Calculated properties

(001)-oriented anatase TiO2 after surface hydroxylation (4.7 × 10¹⁴ terminal OH groups/cm²), C atom (in C11H24HfN3; bonded to 3 H and N; one of 6 alike) of reacted HfCp(NMe2)3 (turned into C11H24HfN3 (with H from the slab, on O)), surface concentration Γ = 0.78 nm⁻²
functional: PBEsol ΔSCF on r2SCAN+rVV10 geometries
remark: not checked against measurements; the real surface's full reconstruction is left out; other products may be lower
carbon 1s binding energy relative to that of C bonded to 3 H and one N in cyclopentadienyl tris(dimethylamino)hafnium vapour: -0.16 eV